Calculated properties

Within TASK, oxygen vacancy near the a-ZrO2/a-Al2O3 interface (d_int = 0.1 Å (in a-Al2O3, from interface #1)) (remark: one site in one model; one charge is only metastable; the same calculation in HSE06 missed its lab check) is found to have an ε(-1/-2) − E_VBM, a-ZrO2 of 4.93 eV.